Task: estimate the r2SCAN+rVV10 result for O-covered Cu(111) at a coverage of 18.2 O atoms/nm², starting from the clean surface (0.66 nm² surface cell) (remark: a rebuilt layer, which a real surface needn't reach; r2SCAN+rVV10's magnetism here may be an artefact; this method missed its lab check on level shifts).
Answer: work function 5.10 eV and change in work function from the unmodified surface 0.16 eV

Task: estimate the HSE06 ΔSCF on r2SCAN geometries result for interstitial N next to interstitial N in monoclinic HfO2 (space group P21/c) (charge +2, on the O site with 3 Hf at 2.04 to 2.14 Å, atom: Hf with 7 O at 2.00 to 2.24 Å and 2 N at 2.74 to 2.82 Å, 2.7 Å from the defect) (remark: such values missed their lab check, which had only other elements; the frozen core may make Hf's shifts 10 to 20% too large).
Answer: core-level Hf 4f binding-energy shift (relative to the perfect crystal) 0.69 eV

Q: What does LAK + Boltzmann transport with a constant relaxation time give for HfNiGe (space group Pnma) (r2SCAN cell and atomic positions, with c > a > b) (remark: the same calculation in r2SCAN missed its lab check on Hall coefficients for a constant mean free path; so anisotropic that a polycrystal's value can lie far from the mean)?
A: The ordinary weak-field Hall coefficient at 295 K (negative if electron-like) (field along a) is -175 ×10⁻¹⁰ m³/C, the ordinary weak-field Hall coefficient at 295 K (negative if electron-like) (field along b) is 39.6 ×10⁻¹⁰ m³/C, the ordinary weak-field Hall coefficient at 295 K (negative if electron-like) (field along c) is 108 ×10⁻¹⁰ m³/C and the ordinary weak-field Hall coefficient at 295 K (negative if electron-like) (averaged over directions) is -9.23 ×10⁻¹⁰ m³/C.

Q: What does harmonic transition-state theory on rev-vdW-DF2 give for the reaction Al(C2H5)2(acac)* → Al(C2H5)2* + acac* on Al-terminated θ-CuAl2(001) (acac: acetylacetonate) (remark: this method missed its lab check on barriers; the surface itself rearranges; DFT didn't follow the whole path)?
A: The log10 of the forward rate constant in s⁻¹ (200 °C) is 2.9, the log10 of the forward rate constant in s⁻¹ (300 °C) is 4.8, the log10 of the forward rate constant in s⁻¹ (400 °C) is 6.1, the log10 of the backward rate constant in s⁻¹ (300 °C, per site at unit coverages) is 8.3 and the log10 of the reaction probability per collision from the gas (300 °C) is 0.0.

Task: estimate the r2SCAN+rVV10 result for F₂ on the clean, siloxane-closed (0001) surface of α-quartz SiO₂ (molecular adsorption, coverage 0.70 nm⁻²).
Answer: deformation energy of the surface 0.00 eV, deformation energy of the adsorbate 0.00 eV, interaction energy of the deformed adsorbate and surface -0.13 eV, nonlocal dispersion term of the adsorption energy -0.08 eV, zero-point energy change on adsorption 0.02 eV and highest harmonic wavenumber of the adsorbate 1035 cm-1

Q: What does HISS give for oxygen vacancy with incorporated hydrogen near the interface between amorphous HfO₂ and the amorphous InGaZn₄O₇ beneath it (d_int = 0.9 Å (in a-InGaZn₄O₇, from interface #2)) (remark: one site in one model; a nearby site is lower; a lower state of another sort isn't counted; a lower structure may be missing; the passivant doesn't stay bonded at the defect; its depth differs with its charge; not checked against measurements)?
A: The binding energy (positive if bound) relative to a free H atom (Fermi level at the VBM of amorphous InGaZn4O7) is 5.96 eV.

Q: What does ωB97M-V//ωB97X-D3(BJ) give for the gas-phase dissociation ZnCl(OiPr)⁻ → ZnCl + OiPr⁻ (remark: not checked against measurements)?
A: The dissociation energy at 0 K is 2.63 eV.

Q: What does r2SCAN+rVV10 give for one triplet O2 molecule in silicon oxycarbide (amorphous, 9 at% C, 0 at% H, model formula Si₄₂C₁₀O₆₄) (at the diffusion bottleneck of one model cell, within a ring of 12 silicon, 1 carbon and 11 oxygen atoms, centred 2.94 Å from the nearest atom of the undistorted glass, with a closest contact of 2.63 Å between O and O) (remark: not checked against measurements; the glass is a bond-switching model; the search can miss sites where the gas takes an electron or reacts; the barrier is only a lower bound for its path)?
A: The barrier to permeation (highest point of the easiest path through the glass, relative to the free gas) is 0.01 eV, the barrier to diffusion (highest point of the easiest path through the glass, relative to the lowest site) is 0.30 eV and the zero-point correction to the barrier to permeation is 0.02 eV.

Q: What does HSE06 on r2SCAN+rVV10 geometries give for the 180-degree domain wall lying in (010) in ferroelectric Pca21 Hf₀.₅Zr₀.₅O₂ (with the tetragonal pattern reversed and the polar layers in register, which is locally Pbca, cations ordered in planes that alternate along c, at -2% biaxial strain across the polar axis) (remark: not checked against measurements)?
A: The wall energy is -50.9 mJ/m² and the barrier for the whole wall to move one step (with oxygen staying in its cation tetrahedron) is 410.9 mJ/m².

Q: What does PBE0-D3(BJ)//ωB97X-D3(BJ) give for the gas-phase dissociative electron attachment e⁻ + Si(SiH3)F → SiF + SiH3⁻ (remark: not checked against measurements)?
A: The thermochemical threshold energy at 0 K is 1.03 eV.

Task: estimate the HISS result for interstitial H in amorphous InGaZnO4 of low density (5.53 g/cm³) (remark: a learned potential made the glass; not checked against measurements).
Answer: standard deviation over sites of the lowest single-hop barrier (charge +1, the proton moves to another O) 0.31 eV

Task: estimate the RPBE ΔSCF on r2SCAN+rVV10 geometries result for a C atom (bonded to 3 C) of intact adsorbed Pt(MeCp)Me3 on bare Mo(110) (coverage 0.89 per nm²) (remark: not checked against measurements; partly dissociated, with a bond stretched by over 18%).
Answer: core-level C 1s binding-energy shift (relative to C bonded to 3 C and Pt in gaseous Pt(MeCp)Me3, after adding the adsorbate-free surface's work function) -2.16 eV

Q: What does DFT-r2SCAN give for the intrinsic stacking fault on (111) in GaSb (space group F4̄3m) (compressed by 3% perpendicular to the plane, with the work term for that constant stress included) (remark: not checked against measurements)?
A: The fault energy is 64.8 mJ/m².

Task: estimate the r2SCAN+rVV10//rev-vdW-DF2 result for the reaction Pt(CH3C(O)CHC(CH2)O)* → Pt* + CH3C(O)CHC(CH2)O* on Si-terminated PtSi(011) (axes b < a < c) (remark: this method puts whole depositions too far uphill).
Answer: reaction energy (each species adsorbed separately) -0.14 eV

Task: estimate the PBE0-D3(BJ)//ωB97X-D3(BJ) result for gaseous V(NMe2)4⁻ (triplet, anion of: tetrakis(dimethylamido)vanadium) (remark: the singlet is spin-contaminated, so the true gap is probably about twice this).
Answer: electronic energy of the singlet relative to the triplet 0.42 eV

Task: estimate the r2SCAN+rVV10 result for a C atom (bonded to 3 H and C; the 2nd highest in binding energy of 3 such) of gaseous di-sec-butylamine (HNsBu2) (molecule in vacuo).
Answer: bond length C-H 1.09 Å and bond length C-C 1.52 Å

Q: What does ωB97X-D3(BJ) give for gaseous BMe2(OAc)⁺ (doublet, cation of: (acetato)dimethylborane)?
A: The Hirshfeld charge on the B atom is 0.25 e, the least positive Hirshfeld charge on one methyl ligand is 0.22 e, the most positive Hirshfeld charge on one methyl ligand is 0.23 e, the Hirshfeld charge on the acetato ligand is 0.29 e, the Hirshfeld spin population on the B atom is 0.20 and the lowest Hirshfeld spin population on one methyl ligand is 0.37.

Task: estimate the PBEsol on HSE06 geometries result for the C–vacancy complex (CO–VO) in alpha-Al₂O₃ (space group R3̄c) (charge -1, spin 1/2, about C1 symmetry, nucleus: Al with 5 O at 1.85 to 1.99 Å, 3.27 Å from the atom with the most spin) (remark: the isotropic part lacks core polarization).
Answer: isotropic ²⁷Al hyperfine coupling a 213 MHz and axial ²⁷Al hyperfine coupling b (A∥ = a + 2b) 11.4 MHz

Task: estimate the ωB97M-V//ωB97X-D3(BJ) result for gaseous Ir(O2CH)3⁺ (cation of: tris(formato)iridium).
Answer: ground-state spin multiplicity 2

Q: What does r2SCAN+rVV10 on rescaled rev-vdW-DF2 geometries give for one indium atom incorporated on the silicon sublattice in the outermost plane of the silicon-terminated (110) face of Mo₃Si (remark: the same calculation in rev-vdW-DF2 missed its lab check on pure metals)?
A: The substitution energy (In taken from gaseous InH3 minus 3/2 H2, Si returned to solid Si) is -1.27 eV and the segregation energy (from the like site 3.2 Å deep, negative if this site is favored) is -1.26 eV.

Task: estimate the RPBE result for Zr on Si's site in CoSi2 (space group Fm-3m) (remark: not checked against measurements).
Answer: formation energy relative to that of Zr's most stable site (extreme Co-rich limit, where a native defect costs no energy) 0.00 eV, formation energy relative to that of Zr's most stable site (extreme Si-rich limit, where a native defect costs no energy) 0.22 eV and formation energy relative to that of Zr's most stable site (chemical potentials midway between their two extremes) 0.00 eV

Q: What does ωB97M(2)//PBE0-D3(BJ) give for the gas-phase reaction Y(dmamp)3 → Y(dmamp)2 + dmamp (dmamp: 1-dimethylamino-2-methyl-2-propoxo) (remark: not checked against measurements; the functionals disagree widely)?
A: The bond dissociation enthalpy at 298 K is 537.5 kJ/mol.

Q: What does r2SCAN+rVV10 on rev-vdW-DF2 geometries give for an ordered monolayer of the thiol C18H38S (R-SH → RS* + ½ H2, R = octadecyl) on pristine Pt(111) (grafting density 5 molecules/nm², 1 per simulation cell) (remark: this kind of calculation missed its lab check; such changes were mostly too negative)?
A: The change in work function on coating is -2.44 eV.

Q: What does r2SCAN ΔSCF on HSE06 geometries give for an N atom (bonded to 1 H at 1.01 Å and 2 Si at 1.69 to 1.71 Å; 0.3 Å into the amorphous SiO2 from the interface) in a stack of nitrided SiO2 on Si0.75Ge0.25(110) strained to Si (remark: atoms' shifts narrowly missed their lab check; one small model of the interface)?
A: The core-level N 1s binding energy (from the valence band maximum of Si0.75Ge0.25, calibrated to one measured line) is 397.32 eV.

Task: estimate the PBE0-D3(BJ)//ωB97X-D3(BJ) result for gaseous NiCp(OH) (name: (cyclopentadienyl)(hydroxo)nickel) (remark: the singlet is spin-contaminated, so the true gap is probably about twice this).
Answer: electronic energy of the singlet relative to the triplet 0.46 eV

Task: estimate the RPBE//rev-vdW-DF2 result for the surface reaction CH₃C(O)O_ads → CH₂C(O)O_ads + H_ads on single-crystal Ru(0001) (remark: not checked against measurements).
Answer: reaction energy (each species adsorbed separately) 0.46 eV

Q: What does LAK on r2SCAN geometries give for an O atom (bonded to 3 Ga; 3.85 Å from the defect) at interstitial H (charge +1; as a hydroxyl; nearest metals Ga at 2.4 Å, Ga at 2.5 Å, Ga at 2.6 Å, Ga at 2.6 Å and Ga at 2.7 Å) in am-Ga₂O₃ (remark: such values missed their lab check; a learned potential made the glass)?
A: The quadrupole coupling C_Q of ¹⁷O is 4.25 MHz.

Q: What does r2SCAN+rVV10 give for the etch step *WOF2 + *F → WOF3(g) (the W is an adatom, and takes F from the terrace) on F-covered W(110) (8.0 F atoms per nm² on the terrace) (1.13 nm² surface cell) (remark: not checked against measurements; a higher saddle may lie on the way; the open-shell product is less sure; the saddle may be that of another motion)?
A: The overall barrier (largest rise from any state to a later one, desorption included) is 4.59 eV.

Task: estimate the LAK + Landauer transport result for the Σ9 (111)/(-1-15)[1-10] asymmetric tilt grain boundary in CsCl-type NiAl (remark: the same calculation in r2SCAN missed its lab check on pure metals' clean boundaries).
Answer: specific resistance 0.957 fΩ m², mean electron reflection probability (incident from the (111) grain) 51.9 %, mean electron reflection probability (incident from the (-1-15) grain) 47.6 % and Landauer conductance per area 0.5192 ×10¹⁵ S/m²

Task: estimate the rev-vdW-DF2 result for the reaction SiBr* → Br* + Si* on Si-terminated C49-TiSi2(021) (axes a < c < b) (remark: this method missed its lab check).
Answer: activation barrier from the adsorbed reactant 0.55 eV

Task: estimate the HSE06 on r2SCAN geometries result for an O atom (bonded to 1 In and 3 Zn; 2.87 Å from the defect) at an O vacancy holding one H (charge -1; as H on metal; the missing O was bonded to 3 In and 1 Zn; nearest metals In at 1.7 Å, Zn at 2.0 Å, Zn at 2.2 Å, Zn at 2.7 Å and Zn at 3.0 Å) in a-InZnO (In:Zn = 1:3) (remark: such values missed their lab check; a learned potential made the glass; it may ionize in a larger cell; metals trap two of the electrons, and in HSE06 such forms are almost never as stable as charge +1).
Answer: quadrupole coupling C_Q of ¹⁷O 0.75 MHz

Task: estimate the PBE0-D3(BJ) on r2SCAN+rVV10 geometries result for one NH3 molecule in fluorine-doped silicate glass (SiOF) with 7 at% F (Si₃₆F₈O₆₈ supercell) (lowest-energy site in one cell, centered 2.38 Å from the nearest atom of the pristine glass, shortest contact N–Si 2.05 Å) (remark: not checked against measurements; the glass is a bond-switching model).
Answer: solution energy (from the free gas, negative if bound) -0.61 eV